a silicon vacancy close to the Si(111)/SiO2 interface (1.9 Å into the Si from interface 1, at a site bonded to 4 Si) was studied in hybrid DFT (HSE06) (remark: one site in one model; shallow levels aren't counted; a nearby site is lower; a lower state of another sort isn't counted; the carrier is trapped on other atoms nearby), where its equilibrium trap charge state with EF at Ev of Si equals 1 e and its stable defect charge at the n-type limit of the Si gap (EF = E_CBM) equals -2 e.